Computed values

[PET-OMat-S (machine-learned potential)] MoCr8 in I4/mmm: elastic stiffness constant C44 = 93.00 GPa, VRH Poisson's ratio = 0.270, longitudinal wave speed cL in a polycrystal = 6.765 km/s, polycrystalline transverse sound velocity = 3.799 km/s, Debye temperature from elastic wave velocities = 548.4 K
[DFT-LDA] YCu2Zn3 in P6/mmm: computed Eg = 0.00 eV